{"compound": "amorphous SiO2 with 4.1 Si-CH3 per nm²", "system": "C atom (bonded to 3 H and C; C-C 1.51 Å) of intact adsorbed AlMe2(OiPr), coverage 0.69 per nm²", "method": "PBEsol ΔSCF on r2SCAN+rVV10 geometries", "remark": "not checked against measurements; one small patch, and a learned potential made the glass", "carbon 1s core-electron binding energy shift (ΔCEBE) relative to C bonded to 3 H and one C in gaseous (CH3)2AlOCH(CH3)2 [eV]": -0.21}